Simulation summary

We ran RPBE//r2SCAN+rVV10 on the initially clean wurtzite ZnO(101̄0) surface after adsorption of 1.5 H atoms per nm² (1.34 nm² cell) and found that its change in the vacuum level from the unmodified surface, with potentials aligned deep in the slab is 0.12 eV.
We ran r2SCAN with a full core hole on an O atom (of a hydroxyl; neighbours Ga at 1.88 Å (which has 4 O), In at 2.18 Å (5 O); H at 0.988 Å; 0.99 Å from the defect) at interstitial H (charge +1; as a hydroxyl; nearest metals Ga at 2.3 Å, In at 2.8 Å, In at 2.9 Å, In at 3.2 Å and In at 3.3 Å) in InGaZnO₄ (amorphous, low density, 5.53 g/cm³) (1 eV broadening, energy scale calibrated to ZnO's measured peak) (remark: not checked against measurements; a learned potential made the glass) and found that its maximum cross-section σ_max of the 1st of 4 O K-edge absorption peaks is 0.84 Mb, its maximum cross-section σ_max of O K-edge absorption peak 2 of 4 is 1.19 Mb, its O K-edge XANES intensity at the top of peak 3 of 4 (as a cross section) is 1.25 Mb and its O K-edge NEXAFS peak height (absolute cross section, 4th of 4 peaks) is 0.83 Mb.
When Sb on N's site in wurtzite GaN (P63mc) (net spin 1 μB at charge +3 and 2 μB at charge +2) is calculated with DFT (r2SCAN) (remark: the spin is unsure; a lower electronic state was found; one charge would lose its carrier to a band; from an extrapolated curve; such barriers missed their lab check, and real ones can be far lower), the classical electron trapping barrier from configuration-coordinate potential energy curves, defect charge +3 before capture is 0.38 eV.
We ran rev-vdW-DF2 on SiF adsorbed on Si-terminated tetragonal WSi2(112) (remark: the surface itself rearranges) and found that its shortest bond between an Si atom of the adsorbate and an Si atom of the surface is 2.36 Å, its smallest bond length between Si of the adsorbate and W of the surface is 2.62 Å and its F–Si bond length in the adsorbate is 1.62 Å.
We ran RPBE//rev-vdW-DF2 on the reaction CH3CHCH* → CH2CHCH* + H* on Al-terminated RuAl(100) (remark: not checked against measurements) and found that its ΔE_r (each adsorbed species calculated separately) is 0.32 eV.
We ran transition-state theory on ωB97M-V//r2SCAN+rVV10 on the reaction O-H* + HfCp(NMe2)3 → O-Hf(C5H5)(NMe2)2* + HNMe2 (HfCp(NMe2)3 = (cyclopentadienyl)tris(dimethylamido)hafnium) on a-Ta₂O₅ with an OH site density of 4.7 sites/nm² (1.27 nm² cell, gas at 10 Pa) (remark: r2SCAN+rVV10 missed its lab check on sticking probabilities; an upper limit; no saddle was found; one patch of a glass that a learned potential made; the slab has a lower form) and found that its log10 of the net turnover frequency in s⁻¹ at 150 °C, neglecting competing reactions is 4.1, its log10 of the net turnover frequency in s⁻¹ at 250 °C, neglecting competing reactions is 4.1, its log10 of the net turnover frequency in s⁻¹ at 350 °C, neglecting competing reactions is 4.0 and its log10 of the net turnover frequency in s⁻¹ at 450 °C, neglecting competing reactions is 4.0.
When TiCpCl3 adsorbed on Al-terminated Al3Ti(110) is calculated with rev-vdW-DF2 (remark: this method missed its lab check), the adsorption energy E_ads (negative = bound) is -0.92 eV and the E_form using solid Ti and CH₄, HCl and H₂ gases as references is 0.22 eV.
We ran r2SCAN+rVV10//rev-vdW-DF2 on CHNH₂ on Ru(0001) (remark: the same calculation in rev-vdW-DF2 missed its lab check) and found that its energy of formation from CH₄(g), NH₃(g) and H₂(g) is 0.52 eV.
We ran LAK ΔSCF on r2SCAN geometries on an O atom (neighbours Ga at 1.85 Å (which has 4 O), Ga at 1.94 Å (4 O), Ga at 1.98 Å (4 O); 2.43 Å from the defect) at an O vacancy (charge +2; the missing O was bonded to 2 In and 1 Ga; nearest metals Ga at 2.0 Å, Ga at 2.4 Å, In at 2.4 Å, In at 3.0 Å and Ga at 3.0 Å) in amorphous In-Ga-Zn-O (In:Ga:Zn = 1:3:2) (remark: not checked against measurements; a learned potential made the glass; includes a lasting rearrangement of the glass; without the cell's charged background, about 0.2 eV higher per unit of positive charge) and found that its core-electron binding energy shift ΔCEBE of O 1s from the O mean in the defect-free film is 0.94 eV.
We ran HSE06 + transition-state theory with a kT/h prefactor on a Si dangling bond (backed by two C and one N) near the interface of nitrided SiO2 on 4H-SiC(11-20) (0.6 Å into the 4H-SiC from interface 1, total charge 0, reaction: Si• + H2 → Si-H + H) (remark: one path at one site in one model; this method missed its lab check) and found that its log10 k_f (k_f in s⁻¹, ZPE-corrected) at 125 °C is 7.1 and its log10 k_f (k_f in s⁻¹, ZPE-corrected) at 400 °C is 9.7.
When tetragonal (P42/nmc) ZrO2 with Gd on 6.25% of the cation sites and compensating vacancies on 1.56% of the O sites (stress-free, one quasi-random Zr30Gd2O63 cell) is calculated with r2SCAN+rVV10 (remark: this method missed its lab check), the average low-frequency dielectric constant at constant strain is 41.6, the smallest principal static relative permittivity, strain-clamped is 21.2, the intermediate principal low-frequency dielectric constant at constant strain, ionic plus electronic is 51.3 and the largest principal static ε_r at constant strain is 52.2.
We ran ωB97M-V//ωB97X-D3(BJ) on the dissociative (e,2e) reaction of gas-phase VOBr₃ leading to neutral VOBr₂ and the Br⁺ ion (remark: not checked against measurements; unsure, as CCSD(T) disagrees) and found that its thermochemical reaction threshold ΔE(0 K) is 14.00 eV.